* Ti3Ir2Si3 [Cmcm], Ti_Si (q = 0) (next to 2 Ir and 7 Ti), pure-element reservoirs, 48-atom supercell: DFT (PBEsol) formation enthalpy 2.12 eV